Ga2InP2Sb (P3m1, trigonal) / DFT (PBE) / elastic tensor component C44 29.25 GPa / VRH Poisson's ratio 0.255 / empirical Vickers hardness estimate 5.003 GPa / longitudinal sound velocity vl (polycrystalline) 4.621 km/s / vt (polycrystal) 2.649 km/s / θD from elastic constants 297.0 K